Computed values

HI* + O* → OH* + I* on Mo(321); harmonic transition-state theory on r2SCAN+rVV10//rev-vdW-DF2 (remark: the same calculation in rev-vdW-DF2 missed its lab check on barriers); common logarithm of the rate constant of the forward reaction in s⁻¹ per site, at 200 °C and unit coverages 11.9; common logarithm of the rate constant of the forward reaction in s⁻¹ per site, at 300 °C and unit coverages 12.1; common logarithm of the rate constant of the forward reaction in s⁻¹ per site, at 400 °C and unit coverages 12.2; log10(k_rev/s⁻¹) at 300 °C, per site at unit coverages -3.5
α-cristobalite SiO2 cut along the (101) plane and hydroxylated to 4.9 Q³ Si–OH groups per nm², etch step (*O)2GeF2 + H2O(g) → (*O)GeF2(OH) + *OH (H2O breaking the Ge-O back bond; once the site has reacted with 1 HF; Ge in place of the reacting Si atom), 1.63 nm² slab model; r2SCAN+rVV10 (remark: charges from the smooth valence density); Σq_Bader (gas-derived atoms, TS) 0.07 e; Bader charge summed over all atoms from the incoming gas in the adsorbed-product configuration 0.11 e